Calculated properties

Compound, System, Functional, Remark, Result
surface reaction Me-amd(ads) + HCOOH(ads) → HMe-amd(ads) + HCOO(ads) on Ru(10-15), "HMe-amd: N,N'-dimethylacetamidine, Me-amd: N,N'-dimethylacetamidinate", harmonic transition-state theory on rev-vdW-DF2, this method missed its lab check on barriers, "base-10 logarithm of the per-site forward rate constant in s⁻¹ at 200 °C and unit coverages 6.6; base-10 logarithm of the per-site forward rate constant in s⁻¹ at 300 °C and unit coverages 7.7; base-10 logarithm of the per-site forward rate constant in s⁻¹ at 400 °C and unit coverages 8.5; log10 kb (s⁻¹ per site, unit coverages) at 300 °C 1.7"
(CH3)3CNH2* + O* → (CH3)3CNH* + OH* step on the (110) surface of Mo, -, harmonic transition-state theory on rev-vdW-DF2, this method missed its lab check on barriers; a lower minimum lies just before the saddle, base-10 logarithm of the per-site forward rate constant in s⁻¹ at 200 °C and unit coverages 3.8; base-10 logarithm of the per-site forward rate constant in s⁻¹ at 300 °C and unit coverages 5.3; base-10 logarithm of the per-site forward rate constant in s⁻¹ at 400 °C and unit coverages 6.4
CH2CH(CH)O* → CH2CH(C)O* + H* on Rh(211), -, harmonic transition-state theory on rev-vdW-DF2, this method missed its lab check on barriers, "base-10 logarithm of the forward reaction rate constant in s⁻¹ at 200 °C 9.5; base-10 logarithm of the forward reaction rate constant in s⁻¹ at 300 °C 10.2; base-10 logarithm of the forward reaction rate constant in s⁻¹ at 400 °C 10.7; log10 kb (s⁻¹ per site, unit coverages) at 300 °C 4.8"